Q: What does r2SCAN give for SnZr2SiO8 (space group P-1)?
A: The hole effective mass (harmonic mean over directions) is 2.116 m₀.

Q: What does PBEsol give for the (010) surface of NiCoRu (space group P21/m) (3.8 Å slab)?
A: The electron work function is 4.56 eV.